SrY$_{2}$S$_{3}$ (P$\bar{3}$m1, trigonal), substitutional Se impurity at the S site ($\mathrm{Se_{S}}$) (next to 6 Y), 1 out of 12 | HSE06 | DOS within ~0.4 eV of E$_{F}$: 0.264 states/eV per atom
L21 FeCo$_{2}$Ge, substitutional Zn impurity at the Fe site ($\mathrm{Zn_{Fe}}$), 1 out of 8 | r2SCAN+rVV10 | DOS within ~0.4 eV of E$_{F}$: 0.196 states/eV per atom | spin polarization near E$_{F}$: 62.89 % | net spin magnetic moment per cell: 42 μ_B | largest local magnetic moment (spin contribution): 3.088 μ_B
Pd$_{2}$Au$_{3}$In$_{3}$ (P31m, trigonal), substitutional Ag impurity at the Au site ($\mathrm{Ag_{Au}}$), 1 out of 9 | vdW-DF2 | DOS within ~0.4 eV of E$_{F}$: 0.363 states/eV per atom
MgLa$_{2}$MoO$_{6}$ (C2/m, monoclinic) | BEEF-vdW | DOS within ~0.4 eV of E$_{F}$: 0.307 states/eV per atom | spin polarization near E$_{F}$: 98.71 % | largest local magnetic moment (spin contribution): 1.520 μ_B
V3W5 (P4/mmm), neutral V-on-W antisite (next to 5 V and 9 W), 32-atom cell | r2SCAN+D3(BJ) | DOS within ~0.4 eV of E$_{F}$: 0.668 states/eV per atom
Y$_{4}$ZnSe$_{3}$ (I4/mmm, tetragonal), neutral vacant Y site ($\mathrm{Va_{Y}}$) (next to 5 Se and 1 Zn), 32-atom supercell | HSE06 | DOS within ~0.4 eV of E$_{F}$: 0.395 states/eV per atom
ordered W$_{0.5}$Mo$_{0.5}$Ge$_{0.25}$Si$_{1.75}$ (P4mm, tetragonal) | HSEsol | DOS within ~0.4 eV of E$_{F}$: 0.074 states/eV per atom
Sr$_{2}$CaCu$_{2}$ (P4/mbm, tetragonal) | r2SCAN+SOC | DOS within ~0.4 eV of E$_{F}$: 0.622 states/eV per atom